Compound & Space group & System & Method & Result & experiment \\
\hline
TcAu2Tl5 & P321 & - & DFT (r2SCAN) & density 12.06 g/cm³; energy above competing phases 77 meV/atom; cohesive energy 2.91 eV/atom; states at Fermi level 0.50 per eV per atom & - \\
Zn2ZrS4 & Pnnm & - & r2SCAN+rVV10 & density 4.08 g/cm³; energy above competing phases 63 meV/atom; cohesive energy 4.36 eV/atom & - \\
Pt3Si & Cmcm & - & DFT (r2SCAN) & density 16.52 g/cm³; cohesive energy 6.03 eV/atom; states at Fermi level 0.363 per eV per atom & Pt3Si (α, low-temperature, GePt3 type, C2/m): density = 17.56 g/cm³ \\
NiSc2O5 & Cmcm & - & r2SCAN+U & density 3.97 g/cm³; energy above competing phases 186 meV/atom; states at Fermi level 0.09 per eV per atom & - \\
Fe6UO12 & R-3 & - & DFT (r2SCAN) & density 6.24 g/cm³; energy above competing phases 99 meV/atom; cohesive energy 5.47 eV/atom & - \\
CuGa3O6 & P-1 & - & DFT (r2SCAN) & density 5.87 g/cm³; energy above competing phases 42 meV/atom; cohesive energy 4.63 eV/atom & - \\
Fe10AlB3 & Fm-3m & - & DFT (r2SCAN) & density 6.82 g/cm³; energy above competing phases 90 meV/atom; cohesive energy 5.04 eV/atom; states at Fermi level 0.44 per eV per atom & - \\
TlCuSiTe3 & P2221 & - & r2SCAN+rVV10 & density 6.54 g/cm³; energy above competing phases 45 meV/atom; cohesive energy 3.28 eV/atom & - \\
Li2Se & I4/mmm & - & DFT (r2SCAN) & density 2.91 g/cm³; energy above competing phases 39 meV/atom; cohesive energy 3.28 eV/atom & Li2Se (Fm-3m): cohesive energy = 3.34 eV per atom (heats of formation); Li2Se (fluorite, Fm-3m): density = 2.83 g/cm³ (X-ray) \\
SrCrSnAs2 & C2/m & - & DFT (r2SCAN) & density 5.25 g/cm³; energy above competing phases 109 meV/atom; cohesive energy 3.44 eV/atom; states at Fermi level 0.38 per eV per atom & - \\
PAt3O4 & Pbcn & - & r2SCAN+rVV10 & density 6.28 g/cm³; energy above competing phases -64 meV/atom & - \\
NiAu2As2 & P21/c & - & r2SCAN+rVV10 & density 11.89 g/cm³; energy above competing phases 36 meV/atom; cohesive energy 3.88 eV/atom; states at Fermi level 0.30 per eV per atom & - \\
BiTi2O5 & P-1 & - & r2SCAN+U+rVV10 & density 6.25 g/cm³; energy above competing phases 40 meV/atom; states at Fermi level 0.04 per eV per atom & - \\
Sr2NiRhO6 & I4/m & - & r2SCAN+U & density 5.99 g/cm³; energy above competing phases -3 meV/atom & - \\
BaNi2TiO6 & C2/m & - & r2SCAN+U & density 5.69 g/cm³; energy above competing phases 33 meV/atom; states at Fermi level 0.05 per eV per atom & - \\
NbV7O8 & C2/m & - & r2SCAN+U & density 5.89 g/cm³; energy above competing phases 147 meV/atom & - \\
Ni2OsO4 & I41/amd & - & r2SCAN+U & density 8.59 g/cm³; energy above competing phases 268 meV/atom & - \\
Cu2Hg2SiSe5 & P-4 & no spin & r2SCAN+rVV10 & density 6.75 g/cm³; cohesive energy 3.12 eV/atom & - \\
CoGe7 & R-3m & - & DFT (r2SCAN) & density 6.04 g/cm³; energy above competing phases 71 meV/atom; cohesive energy 3.94 eV/atom; states at Fermi level 0.25 per eV per atom & - \\
AuSiNS & P21/c & - & r2SCAN+rVV10 & density 6.68 g/cm³; energy above competing phases 110 meV/atom; cohesive energy 4.77 eV/atom & - \\
Al2Te3 & C2/m & - & r2SCAN+rVV10 & density 4.36 g/cm³; cohesive energy 3.50 eV/atom & Al2Te3 (defect wurtzite): density = 4.5 g/cm³; Al2Te3 (phase not stated): cohesive energy = 3.36 eV per atom (heats of formation) \\
SrFe2TeO6 & Cmc21 & - & DFT (r2SCAN) & density 5.34 g/cm³; energy above competing phases 53 meV/atom; cohesive energy 4.89 eV/atom & - \\
ZnBe3Se4 & P-43m & - & DFT (r2SCAN) & density 4.57 g/cm³; energy above competing phases 25 meV/atom; cohesive energy 3.76 eV/atom & - \\
La5V14Al12 & P-4m2 & - & DFT (r2SCAN) & density 4.94 g/cm³; cohesive energy 4.31 eV/atom; states at Fermi level 0.736 per eV per atom & - \\